{"compound": "tetragonal zirconium silicide (Zr3Si)", "space_group": "No. 86", "system": "(110) face, slab: large", "method": "r²SCAN", "adsorption energy of H by r2SCAN [eV]": -1.16}
{"compound": "orthorhombic niobium silicide (NbSi)", "space_group": "No. 63", "system": "(111) face", "method": "r²SCAN", "adsorption energy of H by r2SCAN [eV]": 0.004}
{"compound": "γ-Ag5Li8", "system": "(100) face", "method": "r²SCAN", "adsorption energy of H by r2SCAN [eV]": -0.37, "adsorption energy of S by r2SCAN [eV]": -2.66, "adsorption energy of H less that of S by r2SCAN [eV]": 2.29}
{"compound": "orthorhombic Y-Rh-Ag compound YRhAg", "space_group": "No. 63", "system": "(130) face", "method": "r²SCAN", "adsorption energy of H by r2SCAN [eV]": -0.703, "adsorption energy of CO by r2SCAN [eV]": -2.12, "adsorption energy of H less that of CO by r2SCAN [eV]": 1.42}
{"compound": "HfNbB3", "space_group": "Cmcm", "system": "(010) surface", "method": "r²SCAN", "adsorption energy of H by r2SCAN [eV]": -1.09, "adsorption energy of OH by r2SCAN [eV]": -2.121, "adsorption energy of H less that of OH by r2SCAN [eV]": 1.03}
{"compound": "monoclinic Ta-In compound Ta4In", "space_group": "No. 12", "system": "(100) face", "method": "r²SCAN", "adsorption energy of H by r2SCAN [eV]": -1.143}
{"compound": "orthorhombic ordered Ta0.25Nb0.75C", "space_group": "No. 65", "system": "(201) face, slab: large", "method": "r²SCAN", "adsorption energy of H by r2SCAN [eV]": 0.04, "adsorption energy of Cl by r2SCAN [eV]": -1.47, "adsorption energy of H less that of Cl by r2SCAN [eV]": 1.51}
{"compound": "orthorhombic manganese silicide (Mn8Si)", "space_group": "No. 42", "system": "(001) face", "method": "r²SCAN", "adsorption energy of H by r2SCAN [eV]": -0.57, "adsorption energy of O by r2SCAN [eV]": -1.66, "adsorption energy of H less that of O by r2SCAN [eV]": 1.09}